HfZrSe2Te2 (space group No. 156), substitutional In on the Zr site (site 1 of 2), site fraction 1/6 by rVV10 -> substitution energy 2.8 eV
Ti3In3Al2 intermetallic (space group No. 189), (10-10) slab, slab thickness = 6.4 Å by MS0 -> calculated band gap 0.0 eV
LaTaSi3 (space group P63/mmc), (11-20) surface, 9.3 Å film by r2SCAN+SOC -> work function 4.3 eV
palladium gallium germanide Pd8Ga2Ge (space group No. 71), (0 0 1) slab, slab thickness = 11.4 Å by HSEsol -> density of states within about 0.2 eV of the Fermi level 0.296 states/eV per atom
BaMg2Au2 intermetallic (space group No. 139), neutral Au vacancy defect, 25 atoms/cell by hybrid DFT (HSE06) -> density of states within about 0.4 eV of the Fermi level 0.449 states/eV per atom
Sr8Rh5 intermetallic (space group No. 221), neutral Rh vacancy defect (site 3 of 3), supercell size: 26 atoms, chemical potential limit: Sr-rich by mBEEF (remark: doubtful: it includes the strain energy of another functional's geometry) -> formation energy 0.1 eV
hafnium zirconium niobium sulfide HfZrNbS6, neutral Nb-on-Zr antisite in a sheet, 36 atoms/cell by DFT (PBEsol) -> density of states within about 0.4 eV of the Fermi level 0.365 states/eV per atom
barium lead hafnium oxide Ba2Pb4HfO8 (space group No. 139) by DFT (r2SCAN) -> mean electron effective mass 0.44 m_e
RuPdGa2 intermetallic (space group No. 123), (1 1 0) slab, slab thickness = 6.5 Å by r2SCAN+SOC -> surface energy 1.4 J/m2
Sc2RuIr intermetallic (space group No. 225), (1 1 0) slab, slab thickness = 9.0 Å by r2SCAN+SOC -> surface energy 2.2 J/m2
lanthanum iron aluminum oxide La2FeAlO6 (space group No. 12) by DD-r2SCANH (remark: not the ground state) -> calculated widest gap near the Fermi level 3.967 eV, calculated gap between filled and empty levels 3.967 eV, largest spin moment on one atom 4.169 μB
SnGe6Si9 (space group No. 6), neutral Sn-on-Si antisite (site 2 of 9), 32 atoms/cell by B3LYP -> calculated widest gap near the Fermi level 1.172 eV, calculated gap between filled and empty levels 1.172 eV
beryllium cadmium telluride Be4CdTe5 (space group No. 119), (1 0 0) slab, slab thickness = 6.1 Å by hybrid DFT (HSE06) -> surface energy 0.4 J/m2
Pt7Pd2 intermetallic (space group No. 162) by EAM (force field) (remark: without LO-TO splitting) -> highest zone-center phonon frequency 185 cm-1
MgRuGa, (100) film, about 10 Å thick (on the ordered crystal's own axes), with Zn for the outermost Ga by DFT (PBEsol) -> mean distance to the nearest neighbour 2.587 Å, height between the outermost atoms 8.960 Å, distance from a replaced site to the nearest atom of the rest of the film 2.528 Å
sodium lithium niobium selenide NaLiNb2Se4 (space group No. 164) by DFT (PBEsol) -> bulk modulus 72 GPa
SnGe3O8 (space group No. 5), substitutional B on the Ge site (site 2 of 2), site fraction 1/6 by PET-OMat-S+D3(BJ) (machine-learned potential) -> substitution energy 0.5 eV
Pb6SSe3Te2 (space group No. 12), neutral Se-on-Pb antisite (site 2 of 2), relative to the pure elements, supercell of 36 atoms by DFT (PBEsol) (remark: doubtful) -> formation energy 1.7 eV
NaH2I (space group No. 11), substitutional Te on the I site, site fraction 1/8 by rev-vdW-DF2 -> net spin moment of the cell 0.999 μB, largest spin moment on one atom 0.402 μB
zirconium titanium nitride Zr3TiN4 (space group No. 139), substitutional Hf on the Zr site (site 1 of 2), 16.7% Hf doping by DFT (r2SCAN) -> density of states within about 0.4 eV of the Fermi level 0.375 states/eV per atom
NiAg2Zn5 intermetallic (space group No. 139) by DFT (PBEsol) -> calculated band gap 0.0 eV
hafnium vanadium germanide HfVGe (space group No. 129), (1 0 0) slab, slab thickness = 11.0 Å by DFT (r2SCAN) -> work function 4.2 eV
PbTi2O5 (space group Pmmn), neutral Ti vacancy, 32-atom cell by hybrid DFT (HSE06) -> mean outward shift of the defect site's first shell of neighbours 0.302 Å, largest shift of a host atom 1.029 Å
Sc2Au3Ag intermetallic, (110) surface slab, about 12 Å thick, with zinc in place of the outermost silver by DFT (r2SCAN) -> work function 4.3 eV